formula, symmetry, case, functional, remark, surface energy [J/m2]
Cl6Rb2Re, "Fm-3m, #225", "(111) slab, 11.5 Å slab", r2SCAN+D3(BJ), not the ground state; doubtful: it includes the strain energy of another functional's geometry, 0.16
V5Si, Cmmm, "(010) surface, 18.3 Å film", HSE12s, doubtful: it includes the strain energy of another functional's geometry, 3.25
In2Pt2Sr, "C2/m, #12", "(110) slab, 12.1 Å slab", DFT (PBEsol), -, 1.03
O3SrTc, "C2/m, #12", "(100) slab, 12.2 Å slab", DFT (PBEsol), -, 0.47
AsCa, "P-62m, #189", "(10-10) slab, 18.0 Å slab", BEEF-vdW, doubtful: it includes the strain energy of another functional's geometry, 0.92
IrTa3Zr2, "P63/mmc, #194", "(10-10) slab, 9.5 Å slab", DFT (PBEsol), -, 2.57
Zn2STe, R3m, "(11-20) surface, 4.0 Å film", DFT (r2SCAN), -, 0.23
GaNi4Ta, "C2/m, #12", "(010) slab, 11.7 Å slab", MACE-MPA-0 (machine-learned potential), -, 2.29